Compound	System	Method	Remark	Core-level Rh 3d5/2 binding energy (from the Fermi level, calibrated to one measured line) [eV]	Core-level Rh 3d5/2 binding-energy shift (relative to the substrate's own line) [eV]	Initial-state part of the Rh 3d5/2 shift (relative to the substrate's own line) [eV]	Final-state (screening) part of the Rh 3d5/2 shift (relative to the substrate's own line) [eV]
bare Rh(111) surface	surface Rh atom (bonded to H and 9 Rh; level with the adsorbate-free surface's top heavy atom; one of 4 alike) beside reacted PH3 (split into HP (on Rh) and 2 × H (on Rh)), 1.01 nm⁻² coverage	r2SCAN ΔSCF on r2SCAN+rVV10 geometries	its lab check passed, but had no case like this; other products may be lower	306.82	-0.40	-0.45	0.05